r2SCAN+rVV10 with HSE06 band edges gives a P6_3/mmc BN(0001)/Fm-3m SrCl2(111) heterostructure a valence-band offset (film minus the substrate) of 1.35 eV and a conduction-band offset (film minus the substrate) of 0.220 eV.
r2SCAN+rVV10 with HSE06 band edges gives a P4/nmm LiOH(001)/Fm-3m BaO(100) heterostructure a valence-band offset (film minus the substrate) of -2.36 eV and a conduction-band offset (film minus the substrate) of 0.601 eV.